HSE run on an O vacancy with added NH near the interface of amorphous SiO2 on amorphous InGaZnO4, 1.3 Å into the amorphous InGaZnO4 from interface 1 (remark: one site in one model) finished: net spin polarization N↑ − N↓ in charge state 0 = 0.00 μ_B
HSE run on substitutional Pt on the N site (Pt_N) in freestanding monolayer h-BN (remark: such sites, shapes and spins missed their lab check) finished: total spin magnetization for charge state -1 = 0.0 μ_B, Pt–B bond length to the nearest neighbor (q = -1) = 2.03 angstrom, Bader charge on Pt (q = -1) = -1.30 e
HSE run on V_O defect in the interface region of a-Al2O3 on a-SiO2, 0.6 Å deep in the a-Al2O3 layer measured from interface 1, bonded to 1 Al and 1 Si (remark: one site in one model) finished: net spin polarization N↑ − N↓ in charge state 0 = 0.00 μ_B, shortest Si-Al internuclear distance across the vacancy with the defect in charge state 0 = 2.39 angstrom
HSE run on intra-sublayer Se divacancy in free-standing 1T-phase monolayer ZrSe2 (remark: the spin is unsure; may be a broken-symmetry spin state; a carrier spreads over the cell; such sites, shapes and spins missed their lab check) finished: total spin magnetization for charge state 0 = 0.0 μ_B
HSE run on near-interfacial V_Si center in a Si3N4-on-Si(001) stack, d = 3.8 Å into Si from interface 2, 4 bonded Si neighbours (remark: one site in one model) finished: net spin polarization N↑ − N↓ in charge state 0 = 0.00 μ_B, minimum silicon–silicon separation across the vacancy in the 0 charge state = 2.56 angstrom, largest atomic Hirshfeld spin population, on Si, charge state 0 = -0.14 μ_B
HSE run on Si dangling bond (backed by three O) with P in place of the Si near the interface of SiO2 on Si(001), 3.1 Å from interface 1 on the amorphous SiO2 side (remark: one site in one model) finished: net spin polarization N↑ − N↓ in charge state 0 = 0.00 μ_B, closest-neighbor bond length of the P atom, to O, charge state 0 = 1.612 angstrom, net atomic charge on the P atom from IAO population analysis, charge state 0 = 1.32 e
HSE run on V_O + S near the interface of a-Al2O3 on a-InGaZnO4, 5.1 Å from interface 1 on the amorphous Al2O3 side (remark: one site in one model) finished: net spin polarization N↑ − N↓ in charge state +4 = 0.00 μ_B, closest-neighbor bond length of the S atom, to O, charge state +4 = 1.624 angstrom, net atomic charge on the S atom from IAO population analysis, charge state +4 = 0.96 e
HSE run on N replacing O, plus added H, near the interface of an amorphous HfO2 layer on amorphous InGaZn4O7, 0.5 Å from interface 1 on the amorphous InGaZn4O7 side (remark: one site in one model; the passivant doesn't stay bonded at the defect; its depth differs with its charge) finished: net spin polarization N↑ − N↓ in charge state +2 = 0.00 μ_B
HSE run on C adsorbed on free-standing single-layer 2H-MoTe2 (remark: the same atoms are lower as another defect; may be a broken-symmetry spin state; such sites, shapes and spins missed their lab check) finished: total spin magnetization for charge state -1 = 1 μ_B, total spin magnetization for charge state -2 = 0.0 μ_B
HSE run on Si dangling bond (backed by two Si and one O) with Sb in place of the Si near the interface of HfO2 on Si(001), 0.5 Å beneath the top (001) surface of Si in contact with HfO2, interface 1 (remark: one site in one model) finished: net spin polarization N↑ − N↓ in charge state -1 = 1 μ_B, closest-neighbor bond length of the Sb atom, to Si, charge state -1 = 2.553 angstrom, net atomic charge on the Sb atom from IAO population analysis, charge state -1 = 0.13 e, largest atomic Hirshfeld spin population, on Sb, charge state -1 = 0.66 μ_B
HSE run on substitutional defect Hf_W in an unsupported 2H-WSe2 sheet one monolayer thick (remark: the spin is unsure; such sites, shapes and spins missed their lab check) finished: total spin magnetization for charge state +1 = 3 μ_B, total spin magnetization for charge state 0 = 2 μ_B
r2SCAN+rVV10 run on one Si atom on free-standing graphene with a single C vacancy, at the transition state for passing through finished: net spin magnetic moment μ_s = 0.00 μ_B
HSE run on Si4O5N2 layer on Si(001), Si dangling bond (backed by three Si, a model of the Pb1 centre) with added H near the interface, at a depth of 1.1 Å in the Si from interface 2 (remark: one site in one model) finished: net spin polarization N↑ − N↓ in charge state 0 = 0.00 μ_B
HSE run on O-vacancy defect near the Al2O3–In0.5Ga0.5As(001) (cation-terminated) interface, 3.3 Å into the amorphous Al2O3 from interface 2, the lower cation-terminated (001) face of In0.5Ga0.5As against Al2O3, at a site bonded to 3 Al (remark: one site in one model) finished: net spin polarization N↑ − N↓ in charge state 0 = 0.00 μ_B, minimum aluminum–aluminum separation across the vacancy in the 0 charge state = 2.61 angstrom
HSE run on Re_Hf in free-standing monolayer 1T-HfS2 (remark: such sites, shapes and spins missed their lab check) finished: total spin magnetization for charge state +2 = 1 μ_B, Re–S bond length to the nearest neighbor (q = +2) = 2.16 angstrom, Bader charge on Re (q = +2) = 1.52 e, total spin magnetization for charge state +1 = 2 μ_B, total spin magnetization for charge state 0 = 3 μ_B, Re–S bond length to the nearest neighbor (q = 0) = 2.45 angstrom
HSE run on Re on W's site in free-standing monolayer WSSe (Janus 2H) (remark: such sites, shapes and spins missed their lab check) finished: total spin magnetization for charge state +1 = 0.0 μ_B, Re–S bond length to the nearest neighbor (q = +1) = 2.39 angstrom, Bader charge on Re (q = +1) = 0.82 e, total spin magnetization for charge state 0 = 1 μ_B, Re–S bond length to the nearest neighbor (q = 0) = 2.35 angstrom, Bader charge on Re (q = 0) = 0.85 e
HSE run on V_O defect in the interface region of a-Al2O3 on a-InGa3Zn2O8, 4.2 Å from interface 1 in a-Al2O3, coordinated by 4 Al (remark: one site in one model) finished: net spin polarization N↑ − N↓ in charge state +2 = 0.00 μ_B, minimum aluminum–aluminum separation across the vacancy in the +2 charge state = 3.15 angstrom
HSE06+D3(BJ) run on Se vacancy near the interface of amorphous HfO2 on monolayer WSe2, z = 1.6 Å into the ML WSe2 from interface 1, site with 3 W nearest neighbours (remark: one site in one model) finished: net spin polarization N↑ − N↓ in charge state -2 = 0.00 μ_B, minimum tungsten–tungsten separation across the vacancy in the -2 charge state = 2.86 angstrom
HSE run on Se adsorbed on free-standing single-layer 2H-WS2 (remark: such sites, shapes and spins missed their lab check) finished: total spin magnetization for charge state +1 = 1 μ_B, Se–S bond length to the nearest neighbor (q = +1) = 2.11 angstrom, Se height above the top atomic layer in charge state +1 = 2.06 angstrom, Bader charge on Se (q = +1) = 0.10 e, total spin magnetization for charge state 0 = 0.0 μ_B, Se–S bond length to the nearest neighbor (q = 0) = 2.10 angstrom
HSE run on substitutional Ta on the Mo site with an adjacent H adatom in freestanding single-layer 2H-MoS2 (remark: the same atoms are lower as another defect; such sites, shapes and spins missed their lab check) finished: total spin magnetization for charge state +1 = 1 μ_B, Ta–S bond length to the nearest neighbor (q = +1) = 2.41 angstrom, Bader charge on Ta (q = +1) = 1.87 e, H–S bond length to the nearest neighbor (q = +1) = 1.35 angstrom, H height above the top atomic layer in charge state +1 = 1.26 angstrom, Bader charge on H (q = +1) = 0.10 e
HSE run on an O vacancy with 2 N in place of 2 O beside it near the interface of amorphous HfO2 on amorphous In2O3, 5.4 Å into the amorphous HfO2 from interface 1 (remark: one site in one model) finished: net spin polarization N↑ − N↓ in charge state 0 = 0.00 μ_B
HSE run on O vacancy near the interface of SiO2 on a Si0.75Ge0.25(001) layer strained to the Si lattice, depth 0.2 Å in Si0.75Ge0.25 from interface 2, 2 Si nearest neighbours (remark: one site in one model; a charge may be bound only by the small cell) finished: net spin polarization N↑ − N↓ in charge state +1 = 1 μ_B, minimum silicon–silicon separation across the vacancy in the +1 charge state = 3.58 angstrom, largest atomic Hirshfeld spin population, on Si, charge state +1 = 0.28 μ_B
RPBE-D3(0) on r2SCAN+rVV10 geometries run on one Br atom on free-standing monolayer h-BN with a divacancy, where it comes down on the surface (remark: bonds of the sheet break open) finished: net spin magnetic moment μ_s = 1 μ_B
HSE run on a Si dangling bond (backed by two Si and one O) near the interface of HfSiO4 on Si(001), 0.6 Å into the Si from interface 2, the lower (001) face of Si against HfSiO4 (remark: one site in one model) finished: net spin polarization N↑ − N↓ in charge state +1 = 0.00 μ_B, closest-neighbor bond length of the Si atom, to O, charge state +1 = 1.606 angstrom, net atomic charge on the Si atom from IAO population analysis, charge state +1 = 0.82 e